{"compound": "Ni₆CoMo", "space_group": "Amm2", "method": "r²SCAN", "net spin moment [Bohr magnetons per atom]": 0.33}
{"compound": "Sr6Rh2Au", "space_group": "P-31m", "method": "r²SCAN", "unscreened free-electron (Drude) plasma energy [eV]": 2.20, "ħω of the lowest plasmon [eV]": 9.15, "negative of the ratio of the real to the imaginary part of the permittivity at 633 nm": 0.37, "solar absorptance at zero transmittance [%]": 46, "visible transmittance T_vis at a film thickness of 10 nm [%]": 44, "hyperbolic window width [eV]": 0.00}
{"compound": "NaK₃Se₂", "space_group": "Ibam", "method": "HSE06", "calculated Eg [eV]": 2.96}
{"compound": "HgKBC₃N₃Cl", "space_group": "P2₁/c", "method": "r²SCAN", "per-atom electron population of the occupied C(2p) states": 2.5, "normalized first moment of the occupied C 2p projected density of states about the VBM [eV]": -3.68, "per-atom electron population of the occupied N(2p) states": 3.6, "normalized first moment of the occupied N 2p projected density of states about the VBM [eV]": -2.61, "per-atom electron population of the occupied Cl(3p) states": 5.6, "normalized first moment of the occupied Cl 3p projected density of states about the VBM [eV]": -1.00}
{"compound": "Li2NpBr6", "space_group": "P-31c", "method": "r2SCAN+rVV10", "me* [m0]": 34.00}
{"compound": "Zn₆Y₂Ge₃", "space_group": "P-62m", "method": "r²SCAN", "Y 4d partial density of states at the Fermi level per eV per Y atom": 0.35, "Zn 3d partial density of states at the Fermi level per eV per Zn atom": 0.005, "Ge 4s partial density of states at the Fermi level per eV per Ge atom": 0.015, "Ge 4p partial density of states at the Fermi level per eV per Ge atom": 0.093}
{"compound": "ThAu₂Na₂Te₄", "space_group": "C2/m", "method": "r2SCAN+rVV10", "electron effective mass for density of states calculations [m0]": 0.50, "electron effective density of states (Nc) at 300 K [cm^-3]": 8.7e+18, "energy separation between the two lowest conduction bands [eV]": 0.47, "hole effective mass [m0]": 0.33, "density of states effective mass of holes [m0]": 0.68, "effective density of states in the valence band at 300 K [cm^-3]": 1.4e+19}
{"compound": "USrK₂Se₄", "space_group": "P2/m", "method": "r2SCAN+rVV10", "mh* along b [m0]": 0.78, "valence-band hole effective mass at an angle of 5° to a [m0]": 10, "hole eff. mass (5° from ab-plane normal) [m0]": 48}
{"compound": "Pr2H4S", "space_group": "R-3m", "method": "HSE06", "remark": "4f levels left out", "calculated lowest direct bandgap [eV]": 2.21}
{"compound": "C₁₂H₁₁N₃O₇", "space_group": "P-1", "method": "r2SCAN+rVV10 shifted to the HSE06 gap", "photon energy hν at the 1 per micron onset of direct absorption [eV]": 3.43, "calculated absorption onset relative to the band gap [eV]": 0.35, "photon energy hν at the 10 per micron onset of direct absorption [eV]": 3.73, "linear absorption coefficient (direct transitions, 589 nm) [per μm]": 0.00, "ideal solar cell efficiency for a 0.5 μm thick absorber with direct absorption only [%]": 1.7}
{"compound": "orthorhombic LaFeO3", "space_group": "Pnma", "method": "r2SCAN+U", "me* [m0]": 12.00}
{"compound": "NiCaBaF₇", "space_group": "P2₁/c", "method": "r2SCAN+U", "per-atom electron population of the occupied Ba(5p) states": 6.0, "normalized first moment of the occupied Ba 5p projected density of states about the VBM [eV]": -8.57, "per-atom electron population of the occupied Ni(3d) states": 7.7, "normalized first moment of the occupied Ni 3d projected density of states about the VBM [eV]": -4.21, "per-atom electron population of the occupied F(2p) states": 5.7, "normalized first moment of the occupied F 2p projected density of states about the VBM [eV]": -1.67}